Simulation summary

K2LiV5O14·5H2O in P-1; r2SCAN; average K Bader charge 0.90 e; average Li Bader charge 0.92 e; average V Bader charge 2.30 e; average O Bader charge -1.07 e; average H Bader charge 0.61 e
CoIr8 in I4/mmm; r2SCAN; average Co Bader charge 0.57 e; average Ir Bader charge -0.07 e
Ca3LaTl4 in R-3m; r2SCAN; average Ca Bader charge 1.34 e; average La Bader charge 1.31 e; average Tl Bader charge -1.33 e
Sr2Ti6O11N2 in Cm; r2SCAN; average Sr Bader charge 1.67 e; average Ti Bader charge 2.26 e; average O Bader charge -1.26 e; average N Bader charge -1.50 e
MgMn2Au9 in P4/mmm; r2SCAN; average Mg Bader charge 1.65 e; average Mn Bader charge 1.08 e; average Au Bader charge -0.42 e
MgSn2O3 in Pnma; r2SCAN; average Mg Bader charge 1.75 e; average Sn Bader charge 1.30 e; average O Bader charge -1.45 e
C13H13N3O4 in Pc; r²SCAN+rVV10; average C Bader charge 0.27 e; average H Bader charge 0.19 e; average O Bader charge -0.89 e; average N Bader charge -0.79 e
La5ZnGa4 in P4/mmm; r2SCAN; average La Bader charge 1.20 e; average Zn Bader charge -1.06 e; average Ga Bader charge -1.23 e
Y2NiPtBi2 in Pm; r2SCAN; average Y Bader charge 1.69 e; average Ni Bader charge -0.82 e; average Pt Bader charge -1.53 e; average Bi Bader charge -0.51 e
GdHCl2 in P63/mmc; r²SCAN+rVV10; average Gd Bader charge 1.99 e; average H Bader charge -0.59 e; average Cl Bader charge -0.70 e
SrZnAsH in P4/nmm; r2SCAN; average Sr Bader charge 1.49 e; average Zn Bader charge 0.51 e; average As Bader charge -1.24 e; average H Bader charge -0.75 e
CaBiCrO5 in Pbca; r²SCAN+U; average Ca Bader charge 1.64 e; average Bi Bader charge 1.94 e; average Cr Bader charge 2.11 e; average O Bader charge -1.14 e
Cd2SnO4 in Pbam; r2SCAN; average Cd Bader charge 1.30 e; average Sn Bader charge 2.52 e; average O Bader charge -1.28 e
Ta2V3Si in P63/mmc; r2SCAN; average Ta Bader charge 0.42 e; average V Bader charge 0.17 e; average Si Bader charge -1.36 e
Y4Pd3Au in Pmm2; r2SCAN; average Y Bader charge 1.67 e; average Pd Bader charge -1.65 e; average Au Bader charge -1.75 e
Sr3Ac2N4 in C2/m; r2SCAN; average Sr Bader charge 1.40 e; average Ac Bader charge 1.66 e; average N Bader charge -1.88 e